DFT results

When the reaction N-Ta(NMe2)4* + N2H4 → N-Ta(NMe2)3(NHNH2)* + HNMe2 (co-reactant's ligand exchange; following N-H* + Ta(NMe2)5 → N-Ta(NMe2)4* + HNMe2; the grafted Ta is bonded to one NH of the surface) on β-Si3N4(0001) surface with 6.0 NH2/nm² and 6.0 NH/nm² (computational cell spanning 1.50 nm^2) is calculated with r²SCAN+rVV10, the final-state Ta–N bond length (new bond) is 2.04 angstrom.